DFT results

Formula; System; Functional; Remark; max. Ar depth relative to the highest host atom (positive below, negative above) [Å]; Minimum projectile–Br separation during the impact [Å]; Peak recoil kinetic energy of any single Si atom in the slab [eV]; Peak recoil kinetic energy of any single Br atom in the slab [eV]
Br-terminated Si(100)-(2×1) (one Br per dimer atom); one impact of a neutral 50 eV Ar atom, incident at 75° from the normal, on a line that passes 1.18 Å from Br 2.1 Å above the top and 0.66 Å from Br 2.1 Å above the top, slab at 0 K; r2SCAN molecular dynamics; one trajectory, not a mean; -3.27; 1.85; 1.02; 2.88